First-principles data

| Crystal | Symmetry | System | Theory | Remark | Result | experimental value |
|---|---|---|---|---|---|---|
| monoclinic hafnia | - | silver replacing hafnium (AgHf), most stable geometry for each charge state | r²SCAN | the supercell may bias an open shell's anisotropy; not checked against measurements | gradient of formation energy against tensile biaxial strain, (001) plane, charge -2, p-type limit (E$_{F}$ at VBM) -221 meV/%; linear coefficient of E$_{f}$(ε) for uniaxial stress in the [100] direction, ε > 0 in tension, charge state -2, ε$_{F}$ at the VBM -97 meV/% | - |
| α-cristobalite SiO2(101) with 4.9 single silanols per nm² | - | etch step (*O)2HfF2 + H2O(g) → (*O)HfF2(OH) + *OH (H2O breaking the Hf-O back bond; once the site has reacted with 1 HF; Hf in place of the reacting Si atom; the site also has a dative bond to *OH), 1.63 nm² cell | r2SCAN+rVV10 | this method missed its lab check on barriers | intrinsic activation barrier (referenced to the adsorbed reactants) 0.95 eV; transition-state energy relative to the separated reactants -0.11 eV; reverse activation energy from an intermediate 0.03 eV | - |
| reaction Ni(dmap)2* → Ni(dmap)* + dmap* on Si-terminated NiSi2(111) | - | dmap: 1-dimethylamino-2-propoxide | harmonic transition-state theory on r2SCAN+rVV10//rev-vdW-DF2 | the same calculation in rev-vdW-DF2 missed its lab check on barriers | log10 k$_{f}$(200 °C) in s⁻¹ 8.3; log10 k$_{f}$(300 °C) in s⁻¹ 9.1; log10 k$_{f}$(400 °C) in s⁻¹ 9.7; log10 k$_{b}$ (s⁻¹ per site, unit coverages) at 300 °C -22.2; log10 of the reaction probability per incident gas molecule at 300 °C 0.0 | - |
| an O vacancy in a stack of amorphous HfO2 between Ru(0001) electrodes | - | 9.3 Å from the electrode's outer plane at interface 1, in the amorphous HfO2, at a site bonded to 3 Hf, 10.5×10¹³ per cm² | r²SCAN | one site in one model; includes a wider rearrangement of the stack; a lone defect's would differ; not checked against measurements | E$_{form}$ (E$_{F}$ = electrode Fermi level, μ referenced to molecular O$_{2}$) 3.57 eV; O scavenging energy with the electrode interior taking up this site's O interstitially (negative = energy gain) 4.49 eV; E(O moved to nearer interface) − E(O at this site) -0.08 eV | - |
| Ta-site Zn in amorphous Ta$_{2}$N | - | mean of the per-site values | RPBE on r2SCAN geometries | not checked against measurements; a learned potential made the glass; some hops end in hardly any well; only 1 site gave a value; sites were chosen for an easy hop of the host's atom | E$_{m}$ into a neighbouring V_Ta 0.38 eV; activation energy offset from tantalum self-diffusion by vacancy hopping (migration energy difference minus vacancy binding energy) -0.73 eV | - |
| bare (0001)-oriented cobalt surface | - | adsorbed product of the step SiMe3* → SiMe2* + Me* (earlier: SiMe3(NMe2) dissociates at its bond to NMe2), areal coverage of 1.19 per square nanometer | r2SCAN on r2SCAN+rVV10 geometries | the product may have lower forms | post-adsorption work function φ 3.69 eV | - |
| Si$_{30}$C$_{10}$O$_{55}$H$_{30}$ model of organosilicate glass (SiCOH) with a methyl-to-silicon ratio of 1:3 | - | one H2O molecule, most favorable site in one cell, center to nearest glass atom 2.59 Å before insertion, shortest contact after insertion 2.01 Å for H–O, no thermal motion | r2SCAN+rVV10 | the glass is a bond-switching model | 7th highest harmonic normal-mode frequency of the gas species with the glass network fixed 130 cm⁻¹; 8th highest harmonic normal-mode frequency of the gas species with the glass network fixed 110 cm⁻¹; 9th highest harmonic normal-mode frequency of the gas species with the glass network fixed 50 cm⁻¹ | - |
| CH$_{3}$F/CoSi(100) with mixed Co/Si termination | - | - | detailed balance with unit sticking on optB88-vdW//rev-vdW-DF2 | the same calculation in rev-vdW-DF2 missed its lab check on binding energies | base-10 logarithm of the desorption rate constant in s⁻¹ at 200 °C 11.1; base-10 logarithm of the desorption rate constant in s⁻¹ at 300 °C 11.7; base-10 logarithm of the desorption rate constant in s⁻¹ at 400 °C 12.0 | - |
| c-boron nitride | - | interstitial fluorine atom (F$_{i}$), q = -1, n$_{def}$ = 1 × 10²⁰ cm⁻³, no scattering by free carriers | HSE06 (partly with r2SCAN force constants) + T-matrix and Boltzmann transport | the same calculation in r2SCAN missed its lab check on dopants that give free carriers; the defect's scattering is probably a little low | relative lowering of the 300 K lattice thermal conductivity 58 %; extra thermal resistivity at T = 300 K 1.5 m K/kW | - |
| CuInP$_{2}$S$_{6}$-structured CuInP$_{2}$S$_{6}$ in the monolayer limit | - | -4% biaxial strain, nonpolar reference structure in the polar cell | GGA-PBEsol | not checked against measurements | energy difference from the polar phase 74.82 meV per 10-atom cell | - |
| the reaction CH3CCHC* → CH2CCHC* + H* on Al/Ir-terminated IrAl(110) | - | - | r2SCAN+rVV10//rev-vdW-DF2 | not checked against measurements | surface reaction energy ΔE, each adsorbate in its own cell -0.18 eV | - |
| bare Cu(111) versus amorphous Al2O3 with 7.2 OH per nm² | - | initial uptake of bis(cyclopentadienyl)cobalt with no inhibitor, precursor at 10 Pa | transition-state theory on optB88-vdW//r2SCAN+rVV10 (no better than guessing on published processes) | r2SCAN+rVV10 missed its lab check on sticking probabilities; first steps on ideal surfaces, not a film's selectivity; one patch of a glass that a learned potential made; the slab has a lower form; this approach missed its lab check on selectivity; uptake on Cu(111) may be too high | orders of magnitude by which uptake on Cu(111) is faster than on Al$_{2}$O$_{3}$ at 150 °C 8.4; orders of magnitude by which uptake on Cu(111) is faster than on Al$_{2}$O$_{3}$ at 250 °C 5.8; orders of magnitude by which uptake on Cu(111) is faster than on Al$_{2}$O$_{3}$ at 350 °C 4.1 | - |
| clean GaAs(110) | - | etch step (*AsF)(*F)GaF2 → the surface without it + GaF3(g) (GaF3 leaving; once the site has reacted with 3 F2), lateral cell area of 1.35 nm² | ωB97M-V//r2SCAN+rVV10 | not checked against measurements | energy change of reaction through to fully separated products 1.45 eV | - |
| the aqueous conversion of [Ag(NH3)(H2O)3]⁺ (roughly tetrahedral, singlet) to [Ag(NH3)(H2O)]⁺ (linear, singlet) | - | balanced by liquid water | PBE0-D3(BJ)/SMD//B3LYP-D4 with no outer waters | not checked against measurements | ΔG°(25 °C) -17.3 kJ mol⁻¹ | - |
| CsCl-type CaTl | Pm-3m | - | GGA-PBEsol | - | lattice constant a 3.821 Å | a = 3.847 Å (CsCl type) |
| tungsten (W) | Im$\bar{3}$m | sulfur on a lattice site (SW) | RPBE | not checked against measurements | defect formation energy relative to the lowest-energy S site 0.00 eV | - |
| a (100) superlattice of rutile TiO2 and GeO2 | - | 3 and 1 cation planes in turn, stress-free, space group P2/m, the ideal rutile cell's axes | PBEsol on r2SCAN+rVV10 geometries | not checked against measurements | average oxygen Born charge along a -2.76 e; average O Born charge Z* parallel to b -2.78 e; average Born effective charge of O along the c axis -3.43 e | - |
| Al-doped monoclinic HfO$_{2}$ (P21/c) with Al on 6.25% of cation sites and charge-compensating vacancies on 1.56% of O sites | - | in-plane lattice fixed to the polar phase's (111) plane at -1% biaxial strain, most stable orientation of this phase, one Hf$_{30}$Al$_{2}$O$_{63}$ special quasirandom structure | LDA | not checked against measurements; the monoclinic phase is strongly distorted | energy relative to the polar orthorhombic Pca2_1 film 10.6 meV per formula unit | - |
| TiO$_{2}$/SiO$_{2}$ superlattice (rutile phase, (001) stacking) | - | alternating 7 and 1 cation layers, zero stress, space group C2/m, ideal rutile axes with a ≤ b | PBEsol on r2SCAN+rVV10 geometries | this method missed its lab check | ε$_{∞}$,aa 6.78; ε^∞_bb 6.78; high-frequency relative permittivity parallel to the c axis 8.08 | - |
| amorphous indium zinc oxide with an atomic In:Zn ratio of 1:1 | - | O atom (bonded to 2 In and 2 Zn at 2.00 to 2.36 Å), non-defective cell, melt-quench realization 1 | r²SCAN | such values missed their lab check; a learned potential made the glass | ¹⁷O NMR quadrupolar coupling parameter C_Q -2.93 MHz; η$_{Q}$ 0.59 | - |
| amorphous 4:2:3 indium-gallium-zinc oxide | - | 16 Ga atoms, non-defective cell, melt-quench realization 2 | r²SCAN | not checked against measurements; a learned potential made the glass | one-sigma scatter of initial-state 1s BE shifts among Ga atoms 0.25 eV; min. Ga 1s ΔE$_{B}$ (initial state, vs. mean) -0.53 eV; highest initial-state Ga 1s core-level shift (CLS) with respect to the atoms' mean binding energy 0.35 eV | - |
| bare (0001)-oriented ruthenium surface | - | O atom (bonded to C, and to Ru of the surface; one of 3 alike) of intact adsorbed tricarbonyl(1,3-cyclohexadiene)ruthenium, areal coverage of 0.99 per square nanometer | r2SCAN ΔSCF on r2SCAN+rVV10 geometries | its lab check passed, but had no case like this; at best metastable, as a reacted form is lower | O 1s core-electron binding energy (CEBE) from E$_{F}$ on a scale anchored to one measured line 530.87 eV | - |
| gas-phase reaction HfCp2(OtBu)2 → HfCp2(OH)(OtBu) + Me2C=CH2 | - | - | ωB97M-V//PBE0-D3(BJ) | not checked against measurements | single-step enthalpy barrier at 298 K 253.4 kJ mol⁻¹; G$_{TS}$ − G$_{reactants}$ at 298 K and 1 bar, single step 254 kJ mol⁻¹; G$_{TS}$ − G$_{reactants}$ at 500 K and 1 bar, single step 253 kJ mol⁻¹; G$_{TS}$ − G$_{reactants}$ at 700 K and 1 bar, single step 252 kJ mol⁻¹ | - |
| gas-phase reaction Al(OMe)3 + H2S → Al(OMe)2(SH) + MeOH | - | - | transition-state theory on PBE0-D3(BJ) | not checked against measurements; the saddle lies below the separated products; the reactants first form a complex; the barrier from the reactants' complex may be much higher | log10 of the pseudo-first-order rate constant in s⁻¹ at 100 Pa of co-reactant and 200 °C 6.1; log10 of the pseudo-first-order rate constant in s⁻¹ at 100 Pa of co-reactant and 300 °C 5.5; log10 of the pseudo-first-order rate constant in s⁻¹ at 100 Pa of co-reactant and 400 °C 5.1 | - |